We ran r2SCAN on Sc4Co3Cu (space group P4/mmm) and found that its volume-normalized absorption cross section of a small nanosphere in water (400–700 nm) is 14 μm²/μm³ and its volume-normalized absorption cross section of a small nanosphere in water (700–1350 nm) is 8.2 μm²/μm³. When Ca$_{2}$Cu$_{2}$Al (space group C2/c, no. 15) is calculated with r2SCAN, the volume-normalized absorption cross section of a small nanosphere in water (400–700 nm) is 35 μm²/μm³ and the volume-normalized absorption cross section of a small nanosphere in water (700–1350 nm) is 4.1 μm²/μm³. We ran r2SCAN on Fe$_{2}$CoPt (space group P4/mmm, no. 123) and found that its volume-normalized absorption cross section of a small nanosphere in water (400–700 nm) is 11 μm²/μm³ and its volume-normalized absorption cross section of a small nanosphere in water (700–1350 nm) is 3.2 μm²/μm³. We ran r2SCAN on MgCr$_{2}$Ir$_{3}$ (space group P4/mmm, no. 123) and found that its volume-normalized absorption cross section of a small nanosphere in water (400–700 nm) is 11 μm²/μm³ and its volume-normalized absorption cross section of a small nanosphere in water (700–1350 nm) is 3.1 μm²/μm³.